Crystal; Case; Functional; Remark; Result
amorphous In2O3; reaction In-O + NH3 → In-NH2 + H-O of one molecule with one In-O bond, at one 2.21 Å bond picked for a low transition state, with the attacked In bonded to 5 O, and the leaving O to 4 In at angles of 86°, 94° and 146° to the bond; transition-state theory on r2SCAN+rVV10; "not checked against measurements; a learned potential made the glass; other bonds change too; the search is unsure in glasses with a metal; no tunnelling or back reaction"; "log10 of the rate constant in s⁻¹ (once the molecule is beside the bond, 400 °C) 11.1; log10 of the rate constant in s⁻¹ (once the molecule is beside the bond, 900 °C) 12.1"
hydroxylated monoclinic HfO2 (-111) facet with 2.3 terminal OH and 2.3 μ-OH groups per nm²; "C atom (bonded to O and Ru; one of 2 alike) of intact adsorbed RuCpEt(CO)2, surface coverage 0.76 nm⁻²"; PBEsol ΔSCF on r2SCAN+rVV10 geometries; not checked against measurements; core-level C 1s binding-energy shift (relative to C bonded to O and Ru in gaseous RuCpEt(CO)2) -0.09 eV
Sn_4/ZnO(10-10) (wurtzite, bare surface); before reaction with the surface; r2SCAN+rVV10; this method missed its lab check; energy of the heaped or upright form less the flat-lying form 0.81 eV
Ge_B-doped cubic BN (F-43m) at 3.12% B-site occupancy (2.7×10^21 cm^-3); periodically doped with neutral impurities, r2SCAN cell parameters from before doping, excluding SOC; TASK on r2SCAN geometries; not checked against measurements; number of free electrons per dopant 1
the aqueous cleavage of the Si-O bond of Si(CH2NH2)(OH)2-OSiH3 (a cluster model of a low-k film or a silane's monolayer) by acid hydrolysis with H3O⁺; 3 further explicit waters, etchant at 1 mol/L, associative path; ωB97M-V/SMD//B3LYP-D4; "this method missed its lab check; in ωB97M-V/SMD it lies below a neighboring minimum, so is no barrier from that side"; "Gibbs energy of the first transition state relative to the separated reactants (Si-O forms and 2 H transfers, 25 °C) 24.8 kJ/mol; Gibbs energy of the second transition state relative to the separated reactants (Si-O breaks and H transfer, 25 °C) 27.0 kJ/mol"
HfCp(NMe2)3 adsorbed on Ge(100)-(2×1), with one OH and one H on each dimer, and every OH on the same side of the row; coverage 0.78 per nm², reacted: HfC11H24N3 (with H from the surface, on O); RPBE-D3//r2SCAN+rVV10; "not checked against measurements; other products may be lower"; reactive adsorption energy from the gas (negative if exothermic) -2.00 eV
fluorinated β-Ga2O3(010), θ(F) = 11.6 nm⁻²; reaction Ga(CF3COO)3* → Ga vacancy + Ga(CF3COO)3(g) at a top Ga atom (originally bonded to 3 F and 2 O), surface area of 1.37 nm² per cell; r2SCAN+rVV10; "not checked against measurements; a state may be metastable; the surface is metastable, as it has a lower form"; desorption energy of the etch product 5.60 eV
Si; substitutional Se dopant next to Ni in an interstitial position (Se_Si–Ni_i), spin-polarized, total moment 1 μB at charge state +1 and 0 μB at charge state 0; HSE; -; "transition level above valence band (+1/0) 0.80 eV; transition level below conduction band (+1/0) 0.34 eV"
(10-10)-oriented LaCl3 surface; reaction LaI* + Cl* + HI(g) → LaI2* + HCl(g) at a top La atom (originally bonded to 8 Cl), surface area of 1.96 nm² per cell; rev-vdW-DF2//r2SCAN+rVV10; not checked against measurements; reaction energy of the ligand's uptake 0.00 eV
Bi4 cluster on freestanding monolayer MoS2 with one in 16 top S atoms missing; before reaction with the surface; HSE06+D3(BJ)//r2SCAN+rVV10; "the same calculation in r2SCAN+rVV10 missed its lab check; only one of the forms has an atom in the vacancy"; energy of the heaped or upright form less the flat-lying form -2.83 eV
single Fe atom adsorbed on TiN(111) with a complete O overlayer at the bulk-continuation N sites; before reaction with the surface; r2SCAN+rVV10; "this method missed its lab check; an idealized termination"; binding energy against the free atom (positive if bound) 2.91 eV
non-crystalline Ga-Zn oxide of metal composition Ga:Zn = 1:5; "O atom (bonded to 4 Zn; 3.11 Å from the defect) at an O vacancy (charge +2; the missing O was bonded to 4 Zn; nearest metals Zn at 2.0 Å, Zn at 2.2 Å, Zn at 2.6 Å, Zn at 2.9 Å and Zn at 3.3 Å)"; HSE06 on r2SCAN geometries; "such values missed their lab check; a learned potential made the glass"; quadrupole coupling C_Q of ¹⁷O -2.46 MHz